DFT results

Q: What does PBEsol give for polar orthorhombic (Pca21) Hf0.5Zr0.5O2 with Y on 3.12% of the cation sites and Ta on 3.12% of the cation sites (stress-free, one quasi-random Hf15Zr15YTaO64 cell, lowest unconstrained path found for polarization reversal in 32 formula units) (remark: not checked against measurements)?
A: The activation barrier for ferroelectric switching is 49.3 meV per formula unit.

Q: What does r²SCAN ΔSCF on r²SCAN+rVV10 geometries give for an N atom (in C2H6N; bonded to 2 C, and to C of the surface) of reacted Sn(NMe2)4 (split into C4H12N2Sn (with no bond to the surface), C2H6N (on Si) and C3H9N (with CH3 from the slab, with no bond to the surface)) on silylated SiO2 (α-cristobalite, (101) face) with 2.4 –OSi(CH₃)₃ and 2.4 residual OH per nm² (coverage 0.61 × 10¹⁴ cm⁻²) (remark: its lab check passed, but had no case like this; one of several forms of this termination; other products may be lower)?
A: The binding energy Eb of the nitrogen 1s level with respect to the vacuum level of the surface without adsorbates (calibrated to one measured line) is 404.46 eV.

Task: estimate the r²SCAN+rVV10 result for HF-adsorbed rutile TiO2(110) (surface density 5.2 HF nm⁻², no preadsorbed species) (lateral cell area of 1.15 nm²) (remark: a rebuilt layer, which a real surface needn't reach; sensitive to the slab's thickness).
Answer: highest occupied energy level in the top half of the slab with respect to vacuum -7.36 eV and CBM of the slab's upper half vs. vacuum -4.98 eV

Q: What does CCSD(T) with measured sublimation enthalpies give for the reaction Ru(dmpd)2(g) + 3/2 (CH3)3CNH2(g) → Ru(s) + 37/4 C2H4(g) + 3/2 HCN(g) (dmpd: 2,4-dimethylpentadienyl)?
A: The enthalpy of reaction at 298 K is 7.47 eV.

Q: What does scalar-relativistic r²SCAN give for a single gas-phase pair of neutral Rb and Lu atoms (lowest of the calculated electronic states)?
A: The energy of the HOMO with the atoms 0.35 Å apart is -2.97 eV, the energy of the HOMO with the atoms 0.4 Å apart is -2.89 eV, the energy of the HOMO with the atoms 0.45 Å apart is -3.05 eV, the energy of the HOMO with the atoms 0.5 Å apart is -3.00 eV, the energy of the HOMO with the atoms 0.6 Å apart is -3.65 eV and the energy of the HOMO with the atoms 0.7 Å apart is -3.68 eV.

Q: What does optB88-vdW//rev-vdW-DF2 give for the cleavage of adsorbed CH3Cl into adsorbed CH3 and one Cl adatom on the Si-terminated (021) face of TiSi2 in the C49 structure (lattice constants ordered a < c < b) (remark: the same calculation in rev-vdW-DF2 missed its lab check)?
A: The activation energy from the adsorbed reactant is 0.45 eV and the ETS − E(gas-phase reactant) is 0.12 eV.

Task: estimate the PBEsol ΔSCF on r²SCAN+rVV10 geometries result for a C atom (bonded to H, O and 2 C) of intact adsorbed AlMe2(OiPr) on Ir(111)-(2×2)-O (θ = 1/4, fcc sites) (coverage 0.98 × 10¹⁴ cm⁻²) (remark: its lab check passed, but had no case like this; at best metastable, as a reacted form is lower).
Answer: Fermi-referenced C 1s XPS binding energy calibrated to a single measured peak 285.26 eV

Q: What does DD-RSH-CAM give for the W_i defect in alpha-quartz germanium oxide (space group P3_121) (remark: a lower state may be missing; spin-orbit coupling matters here, and is left out; less sure for a partly filled d or f shell; the host's gap may be too wide; the guest may have taken a host atom's site; this method missed its lab check)?
A: The (3+/4+) defect level above the top of the valence band is 3.65 eV, the (3+/4+) defect level below the bottom of the conduction band is 5.01 eV, the (2+/3+) defect level above the top of the valence band is 4.83 eV and the (2+/3+) defect level below the bottom of the conduction band is 3.84 eV.

Task: estimate the PBEsol on r²SCAN+rVV10 geometries result for an unsupported (100) nanosheet comprising 5 cationic layers of orthorhombic Pbcn-Hf0.5Zr0.5O2 (Miller indices referred to a 4.9 × 5.7 × 5.2 Å cell, alternating Hf and Zr planes, clean surface) (remark: not checked against measurements).
Answer: surface energy per unit area (mean of both faces) 1.9 J/m², ΔE_tot w.r.t. the bulk P21/c phase 834.3 meV per cation, E(parent bulk) − E(monoclinic P21/c bulk) 146.2 meV per cation and vacuum-level difference ΔE_vac between the two sides (absolute value) 0.00 eV

Task: estimate the PBEsol result for a 6-atom aluminum cluster supported on bare β-Mo2N(001) (adsorption only, no surface reaction) (remark: the same calculation in r2SCAN+rVV10 missed its lab check).
Answer: energy of the heaped or upright form less the flat-lying form 0.91 eV

Task: estimate the scalar-relativistic r²SCAN result for an isolated P⁰–P⁰ atom pair (lowest-lying state found, unrestricted orbitals).
Answer: number of unpaired electrons (nα − nβ) at r = 0.4 Å 2, number of unpaired electrons (nα − nβ) at r = 0.45 Å 2, number of unpaired electrons (nα − nβ) at r = 0.5 Å 2, number of unpaired electrons (nα − nβ) at r = 0.6 Å 0.00, number of unpaired electrons (nα − nβ) at r = 0.7 Å 0.00 and number of unpaired electrons (nα − nβ) at r = 0.8 Å 0.00

Q: What does r²SCAN+rVV10 give for the reaction AsH3(g) → AsH2* + H* (dissociative adsorption) at two neighbouring top atoms (bare Si and bare Si) on otherwise H-terminated Si(111) (1.15 nm² slab cell)?
A: The interatomic distance of the newly created As-Si bond in the reaction product is 2.39 angstrom and the interatomic distance of the newly created H-Si bond in the reaction product is 1.50 angstrom.